Calculated properties

[PBE] molybdenum diphosphide (MoP2) (P6_3/mmc, hexagonal): lowest Γ-point phonon frequency excluding acoustic modes (imaginary reported as negative) = 91.44 cm^-1
[PBEsol+D3] Bi4SeTe5, atomically thin sheet, ε_xx = +2%, other strain components zero, x ∥ shortest lattice vector (remark: doubtful): conduction band minimum below the vacuum level = 4.9 eV
[revTPSS] Sr2IrNiO6 (I4/m) (remark: doubtful): electronic density of states near the Fermi level (within about 0.2 eV) = 0.134 states/eV per atom, electron spin polarization in an energy window around E_F = 8.76 %
[PBE] Co2PtMn (Pmmm, orthorhombic) (remark: not the ground state): electronic density of states near the Fermi level (within about 0.2 eV) = 1.548 states/eV per atom, ⟨v_F⟩ = 2.242 10⁵ m/s, electron spin polarization in an energy window around E_F = 2.92 %, maximum local spin moment = 1.553 Bohr magnetons